Simulation summary

Task: estimate the r²SCAN result for NaAg2InCl6 (space group R3).
Answer: lowest Γ-point phonon frequency excluding acoustic modes (imaginary reported as negative) 39.21 cm^-1, ε_∞ (isotropic average) 3.356 and polarization-averaged long-wavelength refractive index 1.832

Q: What does DFT-LDA give for hexagonal GeSb4Te7?
A: The lowest Γ-point phonon frequency excluding acoustic modes (imaginary reported as negative) is 21.28 cm^-1.

Task: estimate the PET-OMAD-S (machine-learned potential) result for Tl2SnHg2Te4 (space group C2/m).
Answer: lowest Γ-point phonon frequency excluding acoustic modes (imaginary reported as negative) 22.05 cm^-1

Q: What does r²SCAN+D3(BJ) give for TiAs2O6H2 (space group P-3) (on the lattice of TiAs2O6F2)?
A: The lowest Γ-point phonon frequency excluding acoustic modes (imaginary reported as negative) is 98.05 cm^-1.

Q: What does r²SCAN give for CrB-type YSi (space group Cmcm) (biaxial ε_∥ = -1.5%, (100) plane)?
A: The lowest Γ-point phonon frequency excluding acoustic modes (imaginary reported as negative) is 153.8 cm^-1.

Q: What does r²SCAN give for BaSr3Sn4O12 (space group P4/mmm)?
A: The lowest Γ-point phonon frequency excluding acoustic modes (imaginary reported as negative) is 62.29 cm^-1, the ε_∞ (isotropic average) is 3.983, the polarization-averaged long-wavelength refractive index is 1.996 and the optical anisotropy Δn (n_e − n_o) is -0.002.

Task: estimate the PBEsol+SOC result for Li4TiS4 (space group I-42m).
Answer: lowest Γ-point phonon frequency excluding acoustic modes (imaginary reported as negative) 110.7 cm^-1

Task: estimate the HSE result for RbOsF6 (space group R-3m).
Answer: lowest Γ-point phonon frequency excluding acoustic modes (imaginary reported as negative) -32.99 cm^-1